Computed values

Compound	Method	Remark	Internuclear separation of the reacting Ru–Cl bond in the first reactant [Å]	Mayer bond order of the reacting Ru-Cl bond in the first reactant	Hirshfeld charge q_Ru in reactant 1 [e]
the gas-phase protolysis RuCl4 + (CH3)3CNH2 → Ru((CH3)3CNH)Cl3 + HCl	ωB97X-D3(BJ)	a ground state's spin is unsure	2.16	1.10	0.51